First-principles data

Within r2SCAN, orthorhombic Zr$_{2}$LaNaO$_{6}$ (Pmc2$_{1}$) is found to have a rigidity modulus of 76 GPa and a Young's modulus of elasticity of 194 GPa.

orthorhombic TiBi$_{2}$O$_{5}$ (Cmc2$_{1}$) was studied in r2SCAN, where its rigidity modulus equals 39 GPa and its Young's modulus of elasticity equals 88 GPa.

Within r²SCAN+U, monoclinic Mo$_{16}$Mg$_{8}$O$_{31}$N (Cm) is found to have a rigidity modulus of 44 GPa and a Young's modulus of elasticity of 120 GPa.

Within r²SCAN+rVV10, Sc4GeTe4 (C2/m) is found to have a rigidity modulus of 36 GPa and a Young's modulus of elasticity of 87 GPa.

Within r²SCAN+rVV10, cubic As$_{4}$S$_{6}$ (Fd-3m) is found to have a rigidity modulus of 4 GPa and a Young's modulus of elasticity of 10 GPa. Experiment gives As4S6 (amorphous) a shear modulus of 6.24 GPa (glass, listed for glass transition range) and a Young's modulus of 16.3 GPa.

Within r2SCAN, TlGaO2 (R-3m) is found to have a rigidity modulus of 44 GPa and a Young's modulus of elasticity of 119 GPa.

Within r2SCAN, rhombohedral Ti$_{2}$HfKN$_{4}$ (R3m) is found to have a rigidity modulus of 103 GPa and a Young's modulus of elasticity of 258 GPa.

Within r²SCAN+rVV10, cubic ThSi (Fm-3m) is found to have a rigidity modulus of 46 GPa and a Young's modulus of elasticity of 117 GPa.

Within r2SCAN, tetragonal Al$_{4}$Fe$_{5}$O$_{2}$N$_{3}$ (P-4m2) is found to have a rigidity modulus of 67 GPa and a Young's modulus of elasticity of 178 GPa.

hexagonal PbHf$_{3}$B$_{4}$ (P-6m2) was studied in r2SCAN, where its rigidity modulus equals 139 GPa and its Young's modulus of elasticity equals 332 GPa.

monoclinic Ni$_{16}$Ge$_{15}$Te (Pm) was studied in r2SCAN, where its rigidity modulus equals 59 GPa and its Young's modulus of elasticity equals 154 GPa.

Within r2SCAN, orthorhombic BePd$_{2}$Li$_{2}$ (Immm) is found to have a rigidity modulus of 23 GPa and a Young's modulus of elasticity of 62 GPa.

Within r2SCAN, trigonal Be$_{5}$Ni$_{7}$ (P-3m1) is found to have a rigidity modulus of 99 GPa and a Young's modulus of elasticity of 256 GPa.

Within r2SCAN, triclinic Ti$_{4}$Gd$_{8}$O$_{19}$ (P-1) is found to have a rigidity modulus of 63 GPa and a Young's modulus of elasticity of 163 GPa.

Within r²SCAN+rVV10, tetragonal SnPt$_{3}$HfSc$_{2}$Sb$_{2}$ (P-4m2) is found to have a rigidity modulus of 65 GPa and a Young's modulus of elasticity of 169 GPa.

Within r2SCAN, monoclinic BiTlLi$_{4}$O$_{6}$ (P2/c) is found to have a rigidity modulus of 24 GPa and a Young's modulus of elasticity of 67 GPa.

HfSnN2 (R-3m) was studied in r2SCAN, where its rigidity modulus equals 76 GPa and its Young's modulus of elasticity equals 196 GPa.

Within r²SCAN+rVV10, tetragonal HfGeS (P4/nmm) is found to have a rigidity modulus of 91 GPa and a Young's modulus of elasticity of 224 GPa.

Sm2Te3 (Pnma) was studied in r2SCAN, where its rigidity modulus equals 28 GPa and its Young's modulus of elasticity equals 72 GPa.

Within r2SCAN, triclinic Hf$_{7}$CeO$_{16}$ (P-1) is found to have a rigidity modulus of 85 GPa and a Young's modulus of elasticity of 224 GPa.

monoclinic SnHgCs$_{2}$S$_{4}$ (C2/m) was studied in r²SCAN+rVV10, where its rigidity modulus equals 5 GPa and its Young's modulus of elasticity equals 14 GPa.

orthorhombic Zn$_{2}$Ir$_{4}$NaKGe$_{4}$ (Pmma) was studied in r²SCAN+rVV10, where its rigidity modulus equals 36 GPa and its Young's modulus of elasticity equals 89 GPa.

orthorhombic Be$_{2}$B$_{2}$O$_{5}$ (Ima2) was studied in r2SCAN, where its rigidity modulus equals 82 GPa and its Young's modulus of elasticity equals 208 GPa.

nickeline (NiAs) (P63/mmc) was studied in r2SCAN, where its rigidity modulus equals 58 GPa and its Young's modulus of elasticity equals 154 GPa.